- RuCl4(ad) + Al(N(CH3)2)3(ad) → RuCl3(ad) + Al(N(CH3)2)3Cl(ad) on RuAl(100) (Al-terminated): r²SCAN+rVV10//rev-vdW-DF2 (remark: this method puts whole depositions too far uphill; a bond is so stretched that an adsorbate may be little more than its pieces) reaction energy (each species adsorbed separately) -0.21 eV
- adsorbate-free Ge(001)-(2×1), reaction BH3(g) → BH2* + H* (dissociative adsorption; BH2 goes to the Sn atom and H to the Ge atom) at the two atoms of one dimer (bare Ge and bare Sn), 2.56 nm² slab cell: HSE06-D3(BJ)//r²SCAN+rVV10 (remark: not checked against measurements) reaction energy (from the separated reactants to the product) -1.17 eV
- the reaction Ti(N(CH3)2)2Cl2* + AlH3* → Ti(N(CH3)2)2Cl* + AlH3Cl* on Al-terminated Al3Ti(110): r²SCAN+rVV10//rev-vdW-DF2 (remark: this method puts whole depositions too far uphill) reaction energy (each species adsorbed separately) -0.04 eV
- the reaction SiH4* + Cl* → SiH3* + HCl* on Si-terminated IrSi(011) (axes b < a < c): optB88-vdW//rev-vdW-DF2 (remark: not checked against measurements) reaction energy (each species adsorbed separately) 0.04 eV